beta-VLi3O4, +0.8% uniaxial deformation along [010] by SevenNet-0 (machine-learned potential) => strain energy 0.160 meV per atom, longitudinal stress in uniaxial tension (+) or compression (−) 0.579 GPa
CuPt-ordered In2PAs in R3m, +1% uniaxial strain along [0001], other dimensions held by DFT-r2SCAN => strain energy 0.976 meV per atom, longitudinal stress in uniaxial tension (+) or compression (−) 1.164 GPa
NaCl-type NaH, +1% (001) biaxial strain, out-of-plane dimension fixed by DFT-PBEsol => strain energy 0.433 meV per atom, average in-plane stress (σxx + σyy)/2 (tensile > 0) 0.553 GPa
orthorhombic ScGe2NbO6 in Amm2, No. 38, under biaxial strain of -1% in the (001) plane by PET-MAD-S 1.6 (machine-learned potential) => strain energy 1.627 meV per atom, average in-plane stress (σxx + σyy)/2 (tensile > 0) -1.894 GPa
monoclinic ordered Sn0.125Si0.875C in Cm, No. 8, under biaxial strain of -0.5% in the (001) plane by MACE-MPA-0+D3(BJ) (machine-learned potential) => strain energy 0.889 meV per atom, average in-plane stress (σxx + σyy)/2 (tensile > 0) -2.609 GPa
monoclinic ordered Sn0.25Si0.25Ge0.5O2 in P2/m, No. 10, applied [001]–[010] shear of +3.38% by PET-MAD-S 1.6 (machine-learned potential) => strain energy 5.039 meV per atom, shearing stress 4.978 GPa
orthorhombic TiZrMgO5 in Amm2, No. 38, applied [100]–[010] shear of +3% by rigid-ion Morse (force field) => strain energy 2.587 meV per atom, shearing stress 2.162 GPa
tetragonal Cu2S, -1% uniaxial deformation along [110] by DFT-r2SCAN => strain energy 0.328 meV per atom, longitudinal stress in uniaxial tension (+) or compression (−) -0.719 GPa